Computed values

Task: estimate the r2SCAN result for a (211)-oriented surface of Nb5Ni4P4 in I4/m (without spin polarization).
Answer: specific surface energy 2.38 J m-2

Task: estimate the r2SCAN+rVV10 result for a (10-11)-oriented surface of ScTi in P-6m2.
Answer: specific surface energy 1.55 J m-2

Task: estimate the r2SCAN result for the (010) surface of HfTi2O6 in Pbcn.
Answer: specific surface energy 1.19 J m-2

Q: What does r2SCAN give for a (02-21)-oriented surface of NiAgSn2 in P-3m1 (without spin polarization)?
A: The specific surface energy is 1.01 J m-2.

Task: estimate the r2SCAN result for the (10-17) surface of Hf4C3 in R-3m.
Answer: specific surface energy 1.97 J m-2

Task: estimate the PBEsol result for a (100)-oriented surface of La5InSe4 in I4/m.
Answer: specific surface energy 0.79 J m-2

Task: estimate the r2SCAN result for a (100)-oriented surface of Ca2In in Pnma (remark: perhaps lowered by a distortion).
Answer: specific surface energy 0.71 J m-2

Q: What does r2SCAN give for the (10-14) surface of Ca2AsI in R-3m?
A: The specific surface energy is 0.42 J m-2.

Q: What does r2SCAN+rVV10 give for a (30-31)-oriented surface of SrAl5 in P6/mmm?
A: The specific surface energy is 1.00 J m-2.

Task: estimate the r2SCAN+rVV10 result for a (13-41)-oriented surface of Cd3InSbTe3 in R3m.
Answer: specific surface energy 0.53 J m-2

Q: What does r2SCAN give for the (10-10) surface of Li3PdCu3 in P63/m?
A: The specific surface energy is 0.81 J m-2.

Task: estimate the r2SCAN+rVV10 result for a (0001)-oriented surface of InSbSe in P-3m1.
Answer: specific surface energy 0.14 J m-2